First-principles data

Crystal  System  Theory  Remark  Result
bare Cu(111)  ordered monolayer of the thiol C11H24OS (R-SH → RS* + ½ H2, R = 11-hydroxyundecyl), 3.64 molecules per nm², 1 per cell  rev-vdW-DF2  this kind of calculation missed its lab check; without the metal adatoms that real thiolates bind  molecular layer thickness, taken as the vertical distance from the uncoated surface's top atom to the layer's top atom, H not counted 10.9 Å
cubic NZr  diffusion of the As(N)-V(N) complex, path: the lowest for long-range travel  RPBE  a rival form or path lies close; not checked against measurements  ΔP_min, lowest principal value of the transition-state elastic dipole tensor less the orientational average of the ground-state one (P > 0 for expansion) -12.3 eV; middle principal value of the elastic dipole difference between the transition state and the orientational average of the ground state, positive for expansion 1.5 eV; largest principal value of the saddle-point elastic dipole tensor relative to the orientationally averaged ground-state dipole tensor (positive for lattice expansion) 30.1 eV
the reaction CH3NCH* → CH3N* + CH* on Al-terminated Al3Ta(110)  -  r2SCAN+rVV10//rev-vdW-DF2  not checked against measurements  reaction energy with each species adsorbed separately -0.68 eV
gas-phase dissociative ionization e⁻ + Mo(NtBu)(NMe2) → Mo(NMe2) + NtBu⁺ (rearranged) + 2 e⁻  -  PBE0-D3(BJ)//ωB97X-D3(BJ)  not checked against measurements  E_th (thermochemical, 0 K) 10.48 eV
gaseous GeMe3(acac)  name: (acetylacetonato)trimethylgermane  binary-encounter-Bethe (BEB) theory on Hartree-Fock orbitals with an ωB97M-V threshold  not checked against measurements  total electron impact ionisation cross-section at 10 eV 0.280 Å²; total electron impact ionisation cross-section at 12 eV 0.909 Å²; total electron impact ionisation cross-section at 15 eV 2.57 Å²; total electron impact ionisation cross-section at 20 eV 7.98 Å²; total electron impact ionisation cross-section at 30 eV 16.4 Å²; total electron impact ionisation cross-section at 50 eV 23.7 Å²
Si0.5Ge0.5(100)-(2×1), with one H on each dimer atom  etch step (*Ge)(*GeH)(*Si)SiH + F2(g) → (*GeH)(*Si)SiHF + *GeF (F2 breaking the Si-Ge back bond), at the Si that starts bonded to H at 1.49, Si at 2.36, Ge at 2.40 and Ge at 2.45 Å, whose 2.40 Å bond breaks, 1.22 nm² cell  r2SCAN+rVV10  not checked against measurements; one random arrangement of the alloy  E(product) − E(separated reactants) -6.31 eV
a-InGaZnO4 cooled at a rate of 3 × 10¹² K/s  In atom (neighbours O at 2.08, 2.15, 2.19, 2.24 and 2.30 Å; nearest metal Zn at 3.08 Å; 2.65 Å from the defect) at interstitial H (charge +1; as a hydroxyl; nearest metals Zn at 2.4 Å, In at 2.6 Å, In at 2.7 Å, Zn at 2.9 Å and Zn at 3.0 Å)  r2SCAN ΔSCF  not checked against measurements; a learned potential made the glass; without the cell's charged background, about 0.2 eV higher per unit of positive charge  indium 3d core-level binding energy minus its mean value in the film without defects 0.48 eV
gaseous Nb(NEt2)  name: (diethylamido)niobium  ωB97M-V//ωB97X-D3(BJ)  -  spin multiplicity of the ground state 5
gas-phase addition of HCl to MoOF4 to form Mo(OH)ClF4  -  ωB97M-V//ωB97X-D3(BJ)  not checked against measurements  singlet TS enthalpy relative to isolated reactants (T = 298 K) 114.6 kJ/mol
the reaction NH3* + Br* → NH2* + HBr* on Mo(111)  -  optB88-vdW//rev-vdW-DF2  not checked against measurements  reaction energy with each species adsorbed separately 1.80 eV
diamond cubic Si  Sb(Si)–N(i) complex, charge +1, spin 1/2, about Cs symmetry, nucleus: Si with 4 Si at 2.36 to 2.37 Å, 9.54 Å from the atom with the most spin  hybrid DFT (HSE06)  sensitive to the k-mesh; the isotropic part lacks core polarization  ²⁹Si A-tensor principal component of least magnitude -8.46 MHz; intermediate-magnitude principal value of the ²⁹Si hyperfine tensor -8.92 MHz; silicon-29 hyperfine interaction along the principal axis of strongest coupling -12.2 MHz
one rhenium atom on an unsupported, defect-free monolayer of InSe  -  rev-vdW-DF2 on r2SCAN+rVV10 geometries  the same calculation in r2SCAN+rVV10 missed its lab check; may not be converged; a second code binds it more weakly  E_TS − E_free atom for penetration through the sheet -0.51 eV
amorphous In-Zn-O with In:Zn = 1:3  Zn atom (bonded to 4 O; 2.64 Å from the defect) at an O vacancy (charge +2; the missing O was bonded to 2 In and 2 Zn; nearest metals Zn at 1.8 Å, Zn at 2.4 Å, In at 2.6 Å, Zn at 2.6 Å and In at 2.7 Å)  LAK on r2SCAN geometries  such values missed their lab check; a learned potential made the glass; the sign means little, as η is near 1  ⁶⁷Zn quadrupolar coupling constant C_Q -17.9 MHz
amorphous HfO2 surface bearing 6.7 OH groups per nm²  reaction [C5H7O2]* + Hf(MeCp)2Me(OMe) → Me* + [C5H7O2]Hf(MeCp)2(OMe)* (Hf(MeCp)2Me(OMe) = methoxo(methyl)bis(methylcyclopentadienyl)hafnium) at a full inhibitor layer of acetylacetone (enol) (bound by Hacac + OH* → C5H7O2* + H2O; 3.3 per nm²), in-plane cell area 1.19 nm²  r2SCAN+rVV10  not checked against measurements; a product has no bond to the surface, and might desorb; one patch of a glass that a learned potential made  reaction energy from the separated reactants to the adsorbed products 0.01 eV
gas-phase dissociative ionization e⁻ + CF3C≡CF → C3F3 + F⁺ + 2 e⁻  parent molecule: tetrafluoropropyne  ωB97M-V//ωB97X-D3(BJ)  -  E_th (thermochemical, 0 K) 22.41 eV
wurtzite Al0.83Sc0.17N with Lu on 12.5% of the cation sites  stress-free, one quasi-random Al34Sc8Lu6N48 cell  r2SCAN+rVV10  -  average Born dynamical charge of Al transverse to the c axis 2.62 e; mean Z*_33 of Al (3 ∥ c) 2.75 e; average Born dynamical charge of Lu transverse to the c axis 2.76 e; mean Z*_33 of Lu (3 ∥ c) 3.14 e; average Born dynamical charge of Sc transverse to the c axis 3.04 e; mean Z*_33 of Sc (3 ∥ c) 3.29 e
the reaction AlCpCl2* → AlCpCl* + Cl* on Al-terminated γ-TiAl(110)  -  rev-vdW-DF2  this method puts whole depositions too far uphill  reaction energy with each species adsorbed separately 0.16 eV
monoclinic (P21/c) HfO2 where Y and Sc occupy 3.12% and 3.12% of the cation sites and compensating vacancies occupy 1.56% of the O sites  stress-free, Hf30YScO63 SQS supercell, one configuration  hybrid DFT (HSE06)  -  average clamped static dielectric constant 16.8; lowest principal low-frequency permittivity at constant strain, electronic plus ionic 14.4; intermediate principal value of the clamped static dielectric tensor 17.3; largest principal static relative permittivity ε^S 18.6
gas-phase reaction Al(iPr)3 → AlH(iPr)2 + propene  -  r2SCAN-D4//PBE0-D3(BJ)  the same calculation in ωB97M-V missed its lab check; the saddle lies below the separated products  single-step enthalpy barrier at 298 K 95.8 kJ/mol
4H-CSi  Cl(C)–O(i) complex, 4H polytype, charge -1, Cs symmetry, local vibrational mode: the only one found about its light atoms  DFT (r2SCAN)  further local modes may be missing  harmonic wavenumber 1045 cm^-1; harmonic vibrational frequency with ¹⁸O substituted for ¹⁶O at the defect O atom 1023 cm^-1
gaseous W(N2)⁻  quartet, anion of: (dinitrogen)tungsten  ωB97M-V//ωB97X-D3(BJ)  a ground state's spin is unsure; spin-contaminated  electronic energy difference (sextet minus quartet) 0.07 eV
amorphous In-Zn-O with In:Zn = 1:2  In atom (bonded to 4 O; to 6 O without the defect; 2.49 Å from the defect) at an O vacancy holding one H (charge +1; as H on metal; the missing O was bonded to 4 In; nearest metals In at 1.9 Å, In at 2.2 Å, In at 2.5 Å, Zn at 2.9 Å and In at 2.9 Å)  DFT (r2SCAN)  such values missed their lab check, which had only other elements; a learned potential made the glass  nuclear quadrupole interaction constant C_Q(¹¹⁵In) -246 MHz; electric field gradient asymmetry parameter 0.16
wurtzite GaN with Zn on 16.7% of the cation sites and Zr on 16.7% of the cation sites  (0001) film at +2% biaxial strain, one quasi-random Ga32Zn8Zr8N48 cell  r2SCAN+rVV10  -  average Born dynamical charge of N transverse to the c axis -2.81 e; mean Z*_33 of N (3 ∥ c) -3.00 e
near-interfacial oxygen vacancy in the Al2O3/Al0.25Ga0.75N(0001) system  N-face (000-1) Al0.25Ga0.75N/a-Al2O3 interface 2, site 1.1 Å into the Al2O3, bonded to 3 Al  HISS  one site in one model; the defect moves or rebonds away from this site; not converged with the cell's size; the same calculation in HSE06 missed its lab check  effective electron correlation energy, U_eff, of the defect in charge state -1 0.36 eV
bare TiN(100)  reaction C6H6 → C6H5* + H* (by C-H scission, on the surface's metal atoms), 1.16 nm² cell  RPBE//r2SCAN+rVV10  not checked against measurements; its electronic state is in doubt  reaction energy from the separated reactants to the adsorbed products 1.35 eV
hexagonal La2O3  Nb(La)  hybrid DFT (HSE06)  -  nearest-neighbour Nb–O distance, charge state +2 1.88 Å; Nb dopant offset from the lattice site at q = +2 0.41 Å; nearest-neighbour Nb–O distance, charge state +1 1.95 Å; Nb dopant offset from the lattice site at q = +1 0.44 Å; nearest-neighbour Nb–O distance, charge state -1 1.95 Å; Nb dopant offset from the lattice site at q = -1 0.89 Å
non-crystalline In–Ga–Zn oxide with [In]:[Ga]:[Zn] = 5:1:6  Ga atom (bonded to 4 O at 1.83 to 1.91 Å), no defects, quench #1  r2SCAN with semicore states  such values missed their lab check; a learned potential made the glass  ⁷¹Ga quadrupolar coupling constant C_Q 19.9 MHz
aluminum-doped Si3Ge (P-4m2) containing 7.5×10²⁰ cm⁻³ of substitutional Al_Si (2.08% of that sublattice)  ordered alloy, periodic array of neutral dopants, site beside 2 Si and 2 Ge, at the undoped r2SCAN lattice, site symmetry mm2, no spin-orbit coupling  HSE06 on r2SCAN geometries  not checked against measurements; another form is close in energy, and other methods may prefer it  Fermi-surface band velocity as a fraction of the undoped band's, corrected for folding by the dopant superlattice 0.99; Bloch character of the unfolded band at the Fermi energy 91 %; Al-projected weight of the band at E_F 3.0 %; projection of the pristine host band onto the atom the dopant replaces, at the Fermi surface 1.4 %
reaction Ru(dmbd)(CO)2* → Ru(dmbd)(CO)* + CO* on Ru(0001)  dmbd: 2,3-dimethylbutadiene  RPBE//rev-vdW-DF2  -  transition-state energy relative to the adsorbed reactant 0.04 eV
SiO2 on (001) silicon (model 3)  regular Si-Si bond with added H (charge 0; spin moment 1 μB; 0.5 Å into the Si from the interface; nearest its centre are Si at 0.7 Å, O at 1.3 Å and O at 1.9 Å) in a stack  PBEsol on HSE06 geometries  atoms' shifts narrowly missed their lab check; one small model of the interface; the passivant doesn't stay bonded at the defect; the named bond stays whole, and another breaks  defect-induced initial-state O 1s CLS of a single atom at 3.4 Å from the centre of the defect -0.02 eV; defect-induced initial-state Si 2p CLS of a single atom at 3.5 Å from the centre of the defect 0.08 eV; defect-induced initial-state O 1s CLS of a single atom at 3.7 Å from the centre of the defect 0.06 eV; defect-induced initial-state O 1s CLS of a single atom at 3.9 Å from the centre of the defect 0.03 eV; defect-induced initial-state Si 2p CLS of a single atom at 4.0 Å from the centre of the defect 0.09 eV; defect-induced initial-state Si 2p CLS of a single atom at 4.2 Å from the centre of the defect -0.46 eV
N diffusion into the Al-terminated RuAl(100) surface  1.4 N atoms/nm², from the lowest-energy site within 2.15 Å below the surface to the lowest-energy site at a depth of 2.15–4.3 Å  r2SCAN+rVV10 + harmonic transition-state theory on rescaled rev-vdW-DF2 geometries and vibrations  not checked against measurements  log₁₀ k (T = 200 °C, k in s⁻¹) -7.8; log₁₀ k (T = 300 °C, k in s⁻¹) -4.1; log₁₀ k (T = 400 °C, k in s⁻¹) -1.5
clean Ge0.875Sn0.125(001)-(2×1) strained to Ge (−1.9%)  reaction BH3(g) → BH2* + H* (dissociative adsorption) at the two atoms of one dimer (bare Ge and bare Ge), in-plane supercell area 2.56 nm²  transition-state theory on r2SCAN+rVV10  this method missed its lab check on barriers; one random arrangement of the alloy  common logarithm of the rate constant in s⁻¹ for the adsorbed reactant to cross the barrier at 300 °C 12.0; common logarithm of the rate constant in s⁻¹ for the adsorbed reactant to cross the barrier at 400 °C 12.2